Compound	Space group	System	Theory	Remark	Most positive thermodynamically stable charge state [e]	Minimum stable charge q_min [e]
cubic ordered Ga0.25Al0.75P	P-43m	Be substituting for Al (Be_Al), ordered alloy	HSE06	not checked against measurements	0.00	-1
cubic ordered Mg0.125Zn0.875Se	F-43m	Mn interstitial defect (Mn_i), ordered alloy	DD-RSH-CAM	a lower state may be missing; a further charge may be stable; this method missed its lab check	2	0.00
cubic ordered In0.25Al0.75P	P-43m	Ti interstitial defect (Ti_i), ordered alloy	DD-RSH-CAM	a lower state may be missing; a further charge may be stable; this method missed its lab check	3	0.00
ordered Hf0.5Zr0.5O2	Cmmm	Sc substituting for Zr (Sc_Zr)	HSE06	a further charge may be stable; not checked against measurements	1	-1